Calculated properties

[r2SCAN] Hg3BeS4 [I-42m]: binding energy Eb of the Frohlich hole polaron = 32 meV, electron Fröhlich polaron binding energy = 15 meV
[r2SCAN] LiCdBO3 [P-6]: n (E ⊥ c) = 1.797, index of refraction for c-polarized light = 1.726